Crystal  System  Functional  Remark  Closest bonding distance of adsorbate O to surface Ge [Å]  min. d(H···O), H-bond with surface O-H as the donor [Å]  Largest O-O bond length change upon adsorption [Å]
Ge(100)-(2×1) with one OH and one H on each dimer (OH all on the same side of the row) and adsorbed O3  molecular adsorption, coverage 0.78 nm⁻²  r2SCAN+rVV10  at best metastable, as a reacted form is lower in r2SCAN+rVV10; a bond of the surface opens  1.84  2.06  0.217